Formula & Case & Theory & Remark & Result \\
\hline
gas-phase reaction RuI2 → RuI + I & - & a collision-limit estimate on ωB97M(2)//PBE0-D3(BJ) & not checked against measurements; spin-orbit coupling is treated only roughly & log10 of an upper bound on the high-pressure rate constant in s⁻¹ at 200 °C -13.2; log10 of an upper bound on the high-pressure rate constant in s⁻¹ at 300 °C -8.0; log10 of an upper bound on the high-pressure rate constant in s⁻¹ at 400 °C -4.4 \\
Ru(0001), with a quarter layer of O in hcp hollows (2×2) & C atom (in C2H6N; bonded to 3 H and N; C-N 1.46 Å) of the adsorbed product of the step Hf(NMe2)4 → Hf(NMe2)3* + NMe2*, coverage 0.99 per nm² & r2SCAN ΔSCF on r2SCAN+rVV10 geometries & its lab check passed, but had no case like this; the product may have lower forms & C 1s core-level binding energy relative to E$_F$ (calibrated against one experimental peak) 285.32 eV \\
α-cristobalite SiO$_2$(101) with 4.9 single silanols per nm², in which 3.7 OH per nm² have been replaced by F & reaction OH(surface) + 1/2 F2(g) → F(surface) + 1/2 O2(g) + 1/2 H2(g), 1.63 nm² cell & HSE06//r2SCAN+rVV10 & not checked against measurements & average ΔE of reaction over the coverage range from zero to the present coverage -0.66 eV \\
rutile SnO$_2$ & vacant O site neighboring the H interstitial, in its lowest form at each charge & DFT-r2SCAN & the pair may not be bound; not checked against measurements & lowest diagonal component of the elastic dipole tensor in its principal axes, for charge state +3 and a Fermi level at the valence band edge (positive if it swells the crystal) -0.8 eV; middle eigenvalue of the elastic dipole tensor, charge state +3, E$_F$ at the valence band maximum (positive for lattice expansion) 7.2 eV; P$_{max}$(q = +3, E$_F$ = E$_{VBM}$), largest eigenvalue of the elastic dipole tensor (positive = expansion) 11.1 eV \\
formation of the PH$_3$⁺/CoCl$_2$⁻ ion pair in electron collisions with free CoCl$_2$(PH$_3$) molecules & - & PBE0-D3(BJ)//ωB97X-D3(BJ) & not checked against measurements & thermochemical threshold at 0 K 8.05 eV \\
gas-phase silylation ScCp3 + SiH4 → Sc(SiH3)Cp2 + CpH & - & ωB97M-V//ωB97X-D3(BJ) & not checked against measurements & ΔH$_{rxn}$ at 298 K 101.6 kJ mol⁻¹; reaction free energy ΔG at 100 °C and 1 bar 77.3 kJ mol⁻¹; reaction free energy ΔG at 200 °C and 1 bar 71.5 kJ mol⁻¹; reaction free energy ΔG at 300 °C and 1 bar 66.0 kJ mol⁻¹; reaction free energy ΔG at 400 °C and 1 bar 60.5 kJ mol⁻¹ \\
interstitial N at the (211) twin boundary in θ-CuAl2 & one solute atom per 0.74 nm² & DFT-PBEsol & not checked against measurements & change in ideal work of separation per segregant atom, Rice-Wang thermodynamic model, segregant at its most favourable site on either fracture surface (negative if embrittling) 0.28 eV \\
(001) silicon with a Si$_4$O$_5$N$_2$ overlayer & Si dangling bond (backed by three Si, a model of the Pb1 centre) with N in place of the Si near the interface, 1.1 Å into the Si from interface 2 & TASK & one site in one model; shallow levels aren't counted & most stable charge state over the full Si bandgap 0.00 e \\